{"formula": "monoclinic ordered ZrSe0.25S0.75", "sg": "#5", "xc": "DFT (r2SCAN)", "energy of mixing from ZrS and ZrSe in the I41md structure [meV/atom]": 16.20}
{"formula": "Zr2SeS", "sg": "Pc", "xc": "DFT (r2SCAN)", "energy of mixing from ZrS and ZrSe in the I41md structure [meV/atom]": 24.79}